Formula & Case & Functional & Remark & Direction-averaged optical permittivity \\
\hline
polar orthorhombic (Pca21) ZrO2 with Y on 6.25% of the cation sites and H on 3.12% of the anion sites & stress-free, one quasi-random Zr30Y2O62H2 cell & r²SCAN+rVV10 & not checked against measurements & 5.01 \\
polar orthorhombic (Pca21) ZrO2 with Pr on 12.5% of the cation sites and compensating vacancies on 3.12% of the O sites & 0 GPa, Zr28Pr4O62 quasirandom supercell, single configuration & r²SCAN+rVV10 & not checked against measurements; the polar phase is strongly distorted & 4.93 \\
tetragonal (P42/nmc) HfO2 with La on 3.12% of the cation sites and P on 3.12% of the cation sites & stress-free, one quasi-random Hf30LaPO64 cell & LDA & not checked against measurements; the tetragonal cell is distorted, and is tetragonal only on average & 5.11 \\
polar orthorhombic (Pca21) HfO2 with Y on 3.12% of the cation sites and F on 1.56% of the anion sites & stress-free, one quasi-random Hf31YO63F cell & PBEsol & not checked against measurements & 5.08 \\
ZrO2 with the monoclinic P21/c structure, Tb acceptors on 18.8% of the cation sublattice, O-site vacancies (4.69%) providing charge compensation & 0 GPa, Zr26Tb6O61 quasirandom supercell, single configuration & LDA & not checked against measurements & 5.05 \\
monoclinic (P21/c) Hf0.5Zr0.5O2 with Y on 12.5% of the cation sites and Mo on 6.25% of the cation sites & stress-free, one quasi-random Hf13Zr13Y4Mo2O64 cell & PBEsol & not checked against measurements & 5.33 \\
t-Hf0.25Zr0.75O2:Al (P42/nmc) with 6.25% Al on the cation sublattice and 1.56% charge-compensating V_O on the O sublattice & 0 GPa, Zr23Hf7Al2O63 quasirandom supercell, single configuration & r2SCAN & not checked against measurements; the cell is held, and may deform if free & 4.86 \\
polar orthorhombic (Pca21) HfO2 with Y on 12.5% of the cation sites and W on 6.25% of the cation sites & 0 GPa, Hf26Y4W2O64 quasirandom supercell, single configuration & LDA & not checked against measurements & 5.25 \\